R3m-phase InGaZnO₄ doped on the Zn site at Ti/(Ti + Zn) = 25 at.% (3.1×10²¹ Ti atoms/cm³), gallium and zinc occupying different crystal layers, neutral dopant superlattice, r2SCAN cell parameters of the undoped host, site symmetry m (Cs), SOC excluded by HSE06 on r²SCAN geometries (remark: not checked against measurements; another form is close in energy, and other methods may prefer it; the valence band edge is ill-defined) => shift on doping of the fourth-lowest level into which the valence band edge splits (majority spin) -0.339 eV, spectral weight of the fourth-lowest level into which the valence band edge splits (majority spin) 25 %, shift on doping of the fifth-lowest level into which the valence band edge splits (majority spin) 6.610 eV, spectral weight of the fifth-lowest level into which the valence band edge splits (majority spin) 14 %